Computed values

We ran DFT (r2SCAN) on FeH₅Lu (Cmcm, No. 63) and found that its H 1s orbital occupancy per atom is 1.2 and its centre of gravity of the occupied H 1s states with respect to the top of the valence band is -4.68 eV.